First-principles data

Calculations on fluorinated anatase TiO2(101), with 5.2 terminal F and 5.2 bridging F per nm², after adsorbing 1.7 HF per nm² (lateral cell area of 1.16 nm²) with r²SCAN+rVV10 (remark: a rebuilt layer, which a real surface needn't reach) yield a mean Bader charge (added F bonded to 1 Ti) of -0.56 e and a mean F-Ti bond length (added F bonded to 1 Ti) of 1.741 Å. Calculations on GaN(101̄0) with one NH₂ on each top Ga and one H on each top N, after adsorption of 2.0 HF per nm² (lateral cell area of 0.99 nm²) with r²SCAN+rVV10 yield a mean Bader charge (added F bonded to 1 Ga) of -0.78 e and a mean F-Ga bond length (added F bonded to 1 Ga) of 1.809 Å. Calculations on initially bare Au(111), after adsorbing 6.9 O per nm² (0.87 nm² cell) with r²SCAN+rVV10 (remark: a rebuilt layer, which a real surface needn't reach) yield a mean Bader charge (added O bonded to 3 Au) of -0.82 e and a mean O-Au bond length (added O bonded to 3 Au) of 2.064 Å. With r²SCAN+rVV10, we obtain for H-terminated Ge(111) (one H per top Ge atom) with 7.2 H per nm² replaced by Br (lateral cell area of 1.25 nm²) a mean Bader charge (added Br bonded to 1 Ge) of -0.41 e and a mean Br-Ge bond length (added Br bonded to 1 Ge) of 2.307 Å. Calculations on clean adatom/rest-atom reconstructed Si(111)-(2×2) after uptake of 2.0 HCl/nm² (lateral cell area of 1.53 nm²) with r²SCAN+rVV10 (remark: a rebuilt layer, which a real surface needn't reach) yield a mean Bader charge (added Cl bonded to 1 Si) of -0.78 e and a mean Cl-Si bond length (added Cl bonded to 1 Si) of 2.068 Å. With r²SCAN+rVV10, we obtain for initially bare α-MoO3(010), after adsorbing 7.0 HBr per nm² (1.29 nm² cell) (remark: a rebuilt layer, which a real surface needn't reach; the slab may be too thin) a mean Bader charge (added H bonded to 1 O) of 0.64 e and a mean H-O bond length (added H bonded to 1 O) of 0.997 Å. Calculations on H-terminated 4H-SiC(0001) (one H per top Si) with 9.2 H per nm² replaced by I (lateral cell area of 0.98 nm²) with r²SCAN+rVV10 (remark: a rebuilt layer, which a real surface needn't reach; on the hexagonally stacked one of this polytype's two terraces) yield a mean Bader charge (added I bonded to 1 Si) of -0.52 e and a mean I-Si bond length (added I bonded to 1 Si) of 2.488 Å.